First-principles data

* tetragonal ordered AgIn0.5Al0.5Se2 (#82): r²SCAN+rVV10 hole mass (in the ab plane) 1.2 m_e, hole mass (along c) 0.77 m_e
* monoclinic HgPoI (#12): r²SCAN+rVV10 hole mass (along b) 0.14 m_e, hole mass (along [101]) 0.90 m_e, hole mass (at 25° from c) 4.7 m_e
* MnTa3(PO4)6 (P1): r²SCAN+U hole mass (at 13° from [101]) 4.8 m_e, hole mass (at 13° from [110]) 5.6 m_e
* K2F3 (Imma): r2SCAN hole mass (along a) 2.2 m_e, hole mass (along b) 5.6 m_e
* tetragonal Ac2ReO5 (#87): r2SCAN hole mass (in the ab plane) 13 m_e, hole mass (along c) 1.8 m_e
* rhombohedral CsTl(SO4)2 (#148): r2SCAN hole mass (in the ab plane) 5.6 m_e, hole mass (along c) 6.5 m_e
* KNaIn2Cl8 (I-4): r²SCAN+rVV10 hole mass (in the ab plane) 3.6 m_e
* orthorhombic KTl2I3 (#71): r²SCAN+rVV10 hole mass (along b) 0.37 m_e, hole mass (along a) 1.1 m_e, hole mass (along c) 1.2 m_e
* zircon LuVO4: r2SCAN hole mass (in the ab plane) 5.0 m_e, hole mass (along c) 8.0 m_e
* rhombohedral CrTiV2O6 (#146): r²SCAN+U hole mass (in the ab plane) 17 m_e
* trigonal Ba2Mn2AlF11 (#145): r²SCAN+U hole mass (along c) 20 m_e
* monoclinic ordered Rb1.5Na0.5NpTe3 (#12): r²SCAN+rVV10 hole mass (at 8° from the normal to the bc plane) 6.8 m_e, hole mass (at 8° from c) 9.1 m_e, hole mass (along b) 10 m_e